Calculated properties

SrCaBi3 (Pnna)
functional: r2SCAN+rVV10
formation energy: -0.81 eV/atom

Ti4Ta2Ge5 (Ibam)
functional: r2SCAN
formation energy: -0.58 eV/atom

Ti2CrIn (P4/mmm)
functional: r2SCAN
formation energy: -0.14 eV/atom

Pd5PtSn2 (Pbam)
functional: r2SCAN
formation energy: -0.49 eV/atom

BaCd2F7 (I4/mmm)
functional: r2SCAN
formation energy: -2.71 eV/atom

Cs2CeSc2Se6 (C2/m)
functional: r2SCAN+rVV10
formation energy: -1.87 eV/atom

V2Mn3Al (P4/mmm)
functional: r2SCAN
formation energy: -0.29 eV/atom

MgHf2 (I4/mmm)
functional: r2SCAN
formation energy: 0.01 eV/atom

RbMgAsS3 (P21/m)
functional: r2SCAN+rVV10
formation energy: -0.97 eV/atom

In4Sb3As (P-43m)
functional: r2SCAN+rVV10
formation energy: -0.23 eV/atom

BaSn2Bi2 (I4/mmm)
functional: r2SCAN+rVV10
formation energy: -0.40 eV/atom

SrRu4B4 (P42/n)
functional: r2SCAN
formation energy: -0.37 eV/atom

Lu2CAt2 (P-3m1)
functional: r2SCAN+rVV10
formation energy: -0.96 eV/atom

MnCu3Au3 (P63/m)
functional: r2SCAN
formation energy: -0.06 eV/atom

V14WMo (Cmmm)
functional: r2SCAN
formation energy: -0.03 eV/atom

Li4Bi2O5 (P-1)
functional: r2SCAN
formation energy: -1.69 eV/atom

CaFeZrNbO7 (Cc)
functional: r2SCAN+U
formation energy: -3.06 eV/atom

Na6CdGe2 (C2/m)
functional: r2SCAN
formation energy: -0.15 eV/atom

Pt2TiGa (P63/mmc)
functional: r2SCAN
formation energy: -0.90 eV/atom

Ca2MnIrO6 (P21/m)
functional: r2SCAN+U
formation energy: -2.24 eV/atom

Ag2AuZn (I4/mmm)
functional: r2SCAN
formation energy: -0.12 eV/atom

tungsten aluminum boride (Cmcm)
functional: r2SCAN
formation energy: -0.33 eV/atom

LaRhCu (P-6m2)
functional: r2SCAN
formation energy: -0.45 eV/atom

AgIBr2 (C2/m)
functional: r2SCAN+rVV10
formation energy: -0.24 eV/atom

Sr2GaGe3 (Cm)
functional: r2SCAN
formation energy: -0.58 eV/atom

Ca2In3Sn4 (C2/m)
functional: r2SCAN
formation energy: -0.30 eV/atom

Sr2RhAu3Ge4 (P-4m2)
functional: r2SCAN
formation energy: -0.54 eV/atom

InBr3 (C2/m)
functional: r2SCAN+rVV10
formation energy: -1.01 eV/atom
lab value: formation enthalpy -97.2 kcal/mol, or -1.05 eV/atom (298 K)

V4SiC2S (P-6m2)
functional: r2SCAN
formation energy: -0.70 eV/atom

Mg30NiFeO32 (P4/mmm)
functional: r2SCAN+U
formation energy: -2.94 eV/atom

NaLaGa4 (P-6m2)
functional: r2SCAN
formation energy: -0.52 eV/atom

YSn3Se6 (P21/m)
functional: r2SCAN+rVV10
formation energy: -0.82 eV/atom